| compound | symmetry | case | theory | remark | result |
|---|---|---|---|---|---|
| gaseous NiCl(NH2) | - | name: amidochloronickel | binary-encounter-Bethe (BEB) theory on Hartree-Fock orbitals with an ωB97M-V threshold | not checked against measurements; its ionization threshold is unsure; Hartree-Fock's electronic state may differ from DFT's | total electron-impact ionization cross section at the peak 8.56 Å²; E(σ_max) for electron-impact ionization 78 eV |
| 3-layer stack of BN in Ab Bc Ab stacking | - | sites labeled bottom to top, uppercase for anions and lowercase for cations | r2SCAN+rVV10 | not checked against measurements | layer-layer binding energy per vdW interface 20.75 meV/Å^2 |
| electron-attachment-induced NCO loss from gas-phase NbF4(NCO) giving NbF4⁻ | - | - | B2GP-PLYP-D3(BJ)//ωB97X-D3(BJ) | not checked against measurements | 0 K thermochemical threshold energy 2.42 eV |
| CH* + OH* formation from CHOH* on the (10-11) plane of ε-TaN with a terminating N layer | - | - | RPBE//rev-vdW-DF2 | not checked against measurements | energy change of the surface reaction, each species adsorbed on its own -2.23 eV |
| amorphous HfO2 film on amorphous Al2O3 | - | O atom (bonded to 2 Hf at 2.01 to 2.12 Å and 1 Al at 2.04 Å; 2.3 Å from the defect's centre; 1.0 Å into the amorphous HfO2 from the interface) at an O vacancy (charge 0; 1.0 Å into the amorphous Al2O3 from the interface) in a stack | PBEsol ΔSCF on HSE06 geometries | atoms' shifts narrowly missed their lab check; one small model of the interface | core-level shift (CLS) of O 1s from its mean binding energy inside the pristine (defect-free) amorphous HfO2 -0.08 eV; initial-state O 1s CLS vs. the mean line of the defect-free a-HfO2 interior -0.07 eV; screening contribution to the O 1s binding-energy shift with respect to the average inside the a-HfO2 without the defect -0.01 eV |
| Y + Hf system (two neutral atoms in free space) | - | collision treated classically, repulsive wall only, lowest state found, as a function of relative translational energy | scalar-relativistic LDA | not checked against measurements | momentum-transport cross section for collisions at 100 eV 4.92 Å²; momentum-transport cross section for collisions at 300 eV 3.19 Å²; momentum-transport cross section for collisions at 1000 eV 1.82 Å²; momentum-transport cross section for collisions at 3000 eV 1.02 Å² |
| clean Cu(100) | - | ordered monolayer of the thiol C12H10S (R-SH → RS* + ½ H2, R = biphenyl-4-yl), 5.26 × 10¹⁴ molecules/cm², 2 per cell | optB88-vdW on rev-vdW-DF2 geometries | not checked against measurements; noisy by about 0.05 eV | bare-substrate work function 4.84 eV |
| Co | P63/mmc | B trapped at a vacancy, ferromagnetic, vacancies in equilibrium, under 1 bar each of B2H6 and H2, if no compound forms | RPBE | not checked against measurements; beyond the dilute limit, so only a formal value | log10 of the equilibrium concentration of dissolved B in atoms per host atom at 400 °C 0.1; log10 of the equilibrium concentration of dissolved B in atoms per host atom at 800 °C 2.8 |
| Ir(111), with a quarter layer of O in fcc hollows (2×2) | - | C atom (bonded to 3 H and C; one of 2 alike) of intact adsorbed iPrOH, coverage 0.98 per nm² | r2SCAN ΔSCF on r2SCAN+rVV10 geometries | not checked against measurements | initial-state part of the C 1s shift (relative to C bonded to 3 H and C in gaseous iPrOH, after adding the adsorbate-free surface's work function) 1.19 eV |
| amorphous In-Zn oxide (In:Zn = 1:1) | - | O atom (bonded to 2 In and 2 Zn; 3.78 Å from the defect) at an O vacancy (charge +2; the missing O was bonded to 1 In and 3 Zn; nearest metals Zn at 2.0 Å, Zn at 2.2 Å, Zn at 2.5 Å, In at 2.6 Å and Zn at 3.4 Å) | r²SCAN | such values missed their lab check; a learned potential made the glass | ¹⁷O quadrupolar coupling constant C_Q -0.88 MHz; asymmetry parameter of the nuclear quadrupole interaction 0.77 |
| gas-phase conversion of Rh(CH2CHCH2)3 to Rh(CH2CHCH2)2I via protonolysis by HI with release of CH3CHCH2 | - | - | transition-state theory with Eckart tunneling on r2SCAN-D4//ωB97X-D3(BJ) | the same calculation in ωB97M-V missed its lab check on rates | log10(k∞/cm³ molecule⁻¹ s⁻¹) at 100 °C -15.2; log10(k∞/cm³ molecule⁻¹ s⁻¹) at 200 °C -14.9; log10(k∞/cm³ molecule⁻¹ s⁻¹) at 300 °C -14.7; log10(k∞/cm³ molecule⁻¹ s⁻¹) at 400 °C -14.6 |
| rutile TiO2 with 4 In for Ti and 2 O vacancies in 8 formula units | - | lowest arrangement found, stress-free, space group Imma, the ideal rutile cell's axes a ≤ b, single domain at 0 K and fixed strain | LDA | the same calculation in r2SCAN+rVV10 missed its lab check; the rutile cell is probably only metastable; undoped rutile TiO2 comes out much too soft | mean static relative permittivity 18.2; εa(0) 15.2; static relative permittivity along the b axis 15.2; c-axis static dielectric constant 24.3 |
| Br/Si(111) | - | reaction H(g) + Br* → HBr(g) (abstraction by a radical) at a surface Si atom, surface cell area 1.15 nm² | RPBE//r2SCAN+rVV10 | r2SCAN+rVV10 missed its lab check on barriers | energetic span δE, max(Ej − Ei) with state j after state i, desorption included 0.00 eV |
| the reaction Al(CH3CH(CH2)CH3)2Cl* → Al(CH3CH(CH2)CH3)Cl* + CH3CH(CH2)CH3* on Al/Co-terminated CoAl(110) | - | - | harmonic transition-state theory on optB88-vdW//rev-vdW-DF2 | the same calculation in rev-vdW-DF2 missed its lab check on barriers; no saddle, as the path falls straight to the products | 200 °C forward rate constant, log10(k/s⁻¹) 11.4; 300 °C forward rate constant, log10(k/s⁻¹) 11.6; 400 °C forward rate constant, log10(k/s⁻¹) 11.8; log10 kb (s⁻¹ per site, unit coverages) at 300 °C 8.8; log10 of the reactive sticking coefficient at 300 °C 0.0 |
| W (tungsten) | Im-3m | freestanding 1.35 nm (110) film, thickness 6 ML, temperature 300 K, current direction [001] | RPBE on rescaled r2SCAN geometries | not checked against measurements | ballistic conductance per width G/W at -0.2 eV relative to the Fermi level 20.1 G₀/nm; ballistic conductance per width G/W at -0.1 eV relative to the Fermi level 19.9 G₀/nm; ballistic conductance per width G/W at +0.1 eV relative to the Fermi level 20.6 G₀/nm; ballistic conductance per width G/W at +0.2 eV relative to the Fermi level 22.5 G₀/nm |
| O interstitial defect near the interface between SiO2 and the underlying Si3N4 | - | d = 2.9 Å from interface 1 into a-Si3N4, bonding: 2 Si (q = +1), 2 Si (q = -2) | r²SCAN | one site in one model; shallow levels aren't counted; includes a wider rearrangement of the stack | q(EF = E_VBM), a-Si3N4 0.00 e; q at EF = E_CBM of amorphous Si3N4 -2 e |
| gaseous [Cu(NEtMe)]2 | - | - | PBE0-D3(BJ) | - | coordination bond length Cu-N, central atom to ligand 1.995 Å; intrinsic atomic orbital charge on the central Cu 0.53 e; Bader charge of the central Cu atom 0.48 e; distance between the two central atoms 2.271 Å |
| elementary reaction TiI4* → TiI3* + I* on the Si-terminated (111) surface of C54-phase TiSi2 at a preadsorbed Cl coverage of 10.3 nm⁻² | - | 1.36 nm² surface supercell | harmonic transition-state theory on rev-vdW-DF2 | this method missed its lab check on clean surfaces' barriers; the layer has a lower arrangement that the search missed; the surface itself rearranges; counts from the reactant's rearranged layer; the top may be too high, as its layer is in a higher form than the reactant's; may include a further rebuilding of the surface; may be too fast, as any rise to the separated fragments isn't counted | log10(reaction probability per collision from the gas) at 300 °C, site blocking by the layer ignored -13.0 |
| Ce-doped polar orthorhombic ZrO2 (Pca2₁) with Ce on 18.8% of cation sites | - | σ = 0, single SQS configuration, Zr26Ce6O64 | HSE06 | not checked against measurements | a lattice parameter 5.318 Å; b-axis lattice constant 5.136 Å; lattice constant c 5.160 Å |
| the reaction MoBr4* → MoBr3* + Br* on Mo(321) | - | - | rev-vdW-DF2 | this method missed its lab check; it probably has a faster way to split; further bonds break past the saddle | energy barrier for the surface reaction from the adsorbed initial state 0.03 eV; saddle-point energy with respect to the gaseous reactant -6.55 eV |
| dissociative (e,2e) ionization of gas-phase HOCO to OH⁺ and neutral CO | - | parent molecule: hydroxyformyl radical | PBE0-D3(BJ)//ωB97X-D3(BJ) | not checked against measurements | 0 K thermochemical threshold energy 14.34 eV |
| LiAg2Al | Fm-3m | r2SCAN structure | r2SCAN + spin-orbit coupling | - | average Fermi velocity 13.0 ×10⁵ m/s |
| cleavage of the Si–N bond of the silicon nitride cluster model Si(NHSiH3)2(OH)-NHSiH3 by H3PO4 in aqueous solution | - | extra explicit waters: 3, etchant: 1 M, mechanism: associative | ωB97M-V/SMD//B3LYP-D4 | this method missed its lab check; the change with temperature is unreliable; the vibrations don't confirm a saddle; ωB97M-V's Si-N barriers are far below those from measured etch rates | activation free energy at 80 °C (largest rise from the reactants or any earlier minimum) 55.5 kJ/mol; common logarithm of the transition-state theory (TST) rate per bond per second in 1 molar etchant at 80 °C 4.7; activation free energy at 160 °C (largest rise from the reactants or any earlier minimum) 73.5 kJ/mol; common logarithm of the transition-state theory (TST) rate per bond per second in 1 molar etchant at 160 °C 4.1 |
| wurtzite gallium(III) nitride | - | B_Ga–Zn_Ga complex, charge -1, C1 symmetry, local vibrational mode: the 3rd highest of 8 | r²SCAN | may lie within the host's longitudinal optical band | angle between the c axis and the displacement of the defect B atom 63 degrees |